Simulation summary

| formula | space group | method | ΔEf [eV/atom] |
|---|---|---|---|
| TiNb2AlC2 | P63/mmc | HSE06 | -0.82 |
| FeGa4Sc2Sn2 | I4/mmm | PBEsol | -0.48 |